Calculated properties

KAs<sub>4</sub>O<sub>6</sub>(N<sub>3</sub>) (space group P6/mmm, No. 191), conduction electrons by r²SCAN+SOC -> Seebeck coefficient at 300 K and a carrier concentration of 1e+18 cm⁻³ -401 μV K⁻¹, Seebeck coefficient at 300 K and a carrier concentration of 1e+19 cm⁻³ -211 μV K⁻¹, Seebeck coefficient at 300 K and a carrier concentration of 1e+20 cm⁻³ -64 μV K⁻¹, Seebeck coefficient at 300 K and a carrier concentration of 1e+21 cm⁻³ -54 μV K⁻¹
Ta2FePtSn2 (space group I-42d), electrons by r²SCAN+SOC (remark: The undoped crystal's own electrons and holes change the coefficient by 10 μV/K or more up to 10¹⁸ per cm³ at 900 K, and the second set's often at heavier doping and lower temperature too. Those values hang on the gap, and on giving electrons and holes the same relaxation time. HSE06 gives these bands a gap of 1.33 eV) -> Seebeck coefficient at 900 K and a carrier concentration of 1e+18 cm⁻³ -404 μV K⁻¹, Seebeck coefficient at 900 K and a carrier concentration of 1e+19 cm⁻³ -447 μV K⁻¹, Seebeck coefficient at 900 K and a carrier concentration of 1e+20 cm⁻³ -264 μV K⁻¹, Seebeck coefficient at 900 K and a carrier concentration of 1e+21 cm⁻³ -123 μV K⁻¹
Er<sub>2</sub>MgGe<sub>2</sub> (space group P4/mbm, No. 127), conduction electrons by HSE -> Seebeck coefficient at 300 K and a carrier concentration of 1e+18 cm⁻³ 1 μV K⁻¹, Seebeck coefficient at 300 K and a carrier concentration of 1e+19 cm⁻³ 1 μV K⁻¹, Seebeck coefficient at 300 K and a carrier concentration of 1e+20 cm⁻³ 1 μV K⁻¹, Seebeck coefficient at 300 K and a carrier concentration of 1e+21 cm⁻³ 2 μV K⁻¹
ScP<sub>3</sub>O<sub>9</sub> (space group Cc, No. 9) by r²SCAN -> max. thickness-shear k² 0.4 %, maximum e<sub>31</sub>,f 0.18 C m⁻², maximum energy harvesting figure of merit 0.55 GPa
AsSeS (space group P21) by r²SCAN+rVV10 and r²SCAN -> longitudinal piezoelectric e constant maximised over direction 0.13 C m⁻², absolute value of the hydrostatic piezoelectric charge coefficient 4.5 pC/N, maximum e<sub>31</sub>,f 0.14 C m⁻², maximum energy harvesting figure of merit 0.27 GPa
CuBe<sub>2</sub>GaSe<sub>4</sub> (space group I-42m, No. 121), T/K = 300 by r²SCAN -> a-axis lattice thermal conductivity of a single 100 nm grain 7.8 W/(m·K), lattice thermal conductivity along the b axis within a single 100 nm grain 7.8 W/(m·K), lattice contribution to the thermal conductivity along c within one grain of size 100 nm 5.3 W/(m·K)
Sr<sub>3</sub>BiN (space group P6<sub>3</sub>/mmc, No. 194), T/K = 300 by r²SCAN+rVV10 -> lattice component of thermal conductivity (κ<sub>l</sub>) 3.3 W/(m·K), lattice thermal conductivity κ<sub>pure</sub> of isotopically pure material 3.3 W/(m·K), phonon thermal conductivity κ<sub>ph</sub> in grains of size 100 nm 2.7 W/(m·K), lattice contribution to the thermal diffusivity 2.5 mm²/s, isochoric heat capacity per unit volume 1.33 MJ/(m³ K), heat-capacity-weighted phonon–phonon linewidth in per cent of frequency 2.4
ZrSn(PO<sub>4</sub>)<sub>2</sub> (space group C2/m, No. 12) by HSE -> ion-clamped dielectric constant 3.31, optical refractive index 1.82, double refraction 0.085, reflectance R (hν < E<sub>g</sub>) 0.084, electronic part of the polarisability (α<sub>el</sub>) 17.5 Å³ per formula unit